First-principles data

Q: What does r2SCAN+rVV10 with HSE06 band edges give for Ta(110)/corundum-structured Al$_2$O$_3$(0001)?
A: The electron Schottky barrier is 4.12 eV.

Q: What does r2SCAN+rVV10 give for tetragonal InGaP$_2$(100) [zincblende (110)] covered by cubic NiMnSb(110)?
A: The smallest cross-interface atomic separation is 2.21 angstrom and the interface dipole barrier is -0.12 eV.

Task: estimate the r2SCAN+rVV10 with HSE06 band edges result for monoclinic V$_2$O$_5$(001) on chalcopyrite MgGeAs$_2$(100).
Answer: valence band offset of the film with respect to the substrate -2.41 eV and conduction band offset of the film with respect to the substrate -1.09 eV

Q: What does r2SCAN+rVV10 with HSE06 band edges give for a B2 TiTc(100)/defect chalcopyrite ZnIn$_2$Te$_4$(100) Schottky contact (remark: this method failed a lab check: a barrier's change between two metals on one substrate)?
A: The electron Schottky barrier is 1.33 eV and the hole Schottky barrier is 0.12 eV.

Q: What does r2SCAN+rVV10 give for cubic TiN(100) covered by rutile IrO$_2$(110)?
A: The work of separation is 2.48 J m-2, the smallest cross-interface atomic separation is 1.89 angstrom and the work function difference (film minus the substrate) is 3.23 eV.

Task: estimate the HSE06 hybrid DFT result for F-43m ZnSe(100) on I-42d CdSnP2(100), fit 3 (remark: not checked against measurements).
Answer: valence band offset of the film with respect to the substrate -0.18 eV and conduction band offset of the film with respect to the substrate 0.96 eV

Task: estimate the r2SCAN meta-GGA result for the amorphous HfO$_2$/V$_3$Co interface (remark: a learned potential made the glass; this method failed a lab check: effective work function on HfO₂).
Answer: effective work function 3.804 eV

Q: What does r2SCAN+rVV10 give for Amm2 BaTiO3(010) on Immm Sr2PdO3(001)?
A: The work of separation is 0.73 J m-2, the smallest cross-interface atomic separation is 2.40 angstrom and the interface dipole barrier is 0.92 eV.